DFT results

gaseous CrO2(CH3N(CH3)NH)Cl was studied in ωB97X-D3(BJ), where its permanent electric dipole moment (μ) equals 7.00 D.

Within ωB97X-D3(BJ), gaseous Mo((CH3)3CN)2(N(CH3)2)(NH2NH) is found to have a permanent electric dipole moment (μ) of 1.89 D.

Within ωB97X-D3(BJ), gaseous Mo(CH3)3F3 is found to have a permanent electric dipole moment (μ) of 2.91 D.